DFT results

* MoKF$_4$ (Immm): PBE net spin moment 0.17 μB/atom
* wolframite indium tantalate: r2SCANh net spin moment 0.00 μB/atom
* AlGaCdS$_4$ (P3m1): HSEsol net spin moment 0.00 μB/atom
* zinc cyanamide (P6$_3$/mmc): r2SCAN net spin moment 0.00 μB/atom
* NaFeSn2O6 (Pm): r2SCAN+U net spin moment 0.00 μB/atom
* SnMg$_2$Li (Fm-3m): r2SCAN net spin moment 0.00 μB/atom
* potassium hexafluoromolybdate(III) (Fm-3m): r2SCAN (remark: the magnetic order is undecided) net spin moment 0.00 μB/atom
* CeSrN$_2$ (R-3m): r2SCAN net spin moment 0.00 μB/atom
* LuHfTaO6 (Cm): r2SCAN net spin moment 0.00 μB/atom
* germania (Cmmm): HSE06 net spin moment 0.00 μB/atom
* RuCrF$_6$ (R-3): r2SCAN+U net spin moment 0.25 μB/atom
* WCrSr$_2$O$_6$ (P2$_1$/c): r2SCAN+U net spin moment 0.20 μB/atom
* CdNi$_2$B$_2$ (Cmmm): r2SCAN net spin moment 0.00 μB/atom
* RhPt$_2$PdO$_6$ (Cmmm): r2SCAN net spin moment 0.00 μB/atom
* BiTlF$_6$ (R-3m): r2SCAN net spin moment 0.00 μB/atom
* Rb$_2$GeAs$_2$ (Ibam): r2SCAN+rVV10 net spin moment 0.00 μB/atom
* VRbF$_6$ (R-3m): r2SCAN+rVV10 net spin moment 0.00 μB/atom
* MnCaNaO$_4$ (Imma): r2SCAN+U net spin moment 0.00 μB/atom
* NaLi2BN2 (I4/mmm): r2SCAN net spin moment 0.00 μB/atom
* Cr$_2$SrK$_2$O$_8$ (R-3m): r2SCAN net spin moment 0.00 μB/atom
* BiTlCs$_2$F$_6$ (Fm-3m): HSE06 net spin moment 0.00 μB/atom
* SnBa$_2$Br$_3$Cl$_3$ (P2$_1$2$_1$2$_1$): HSEsol net spin moment 0.00 μB/atom
* KB$_3$H$_3$ (Fm-3m): r2SCAN net spin moment 0.00 μB/atom
* LuCo2Al (Fm-3m): r2SCAN net spin moment 0.00 μB/atom